{"formula": "rhombohedral Na₄Np₃S₈Th", "sg": "No. 166", "xc": "r²SCAN", "magnetization M [μB per atom]": 0.81}
{"formula": "monoclinic Li₄Mn₃Ni₃O₁₆Te₂", "sg": "No. 8", "xc": "r2SCAN+U", "cell volume per atom [Å³/atom]": 10.2}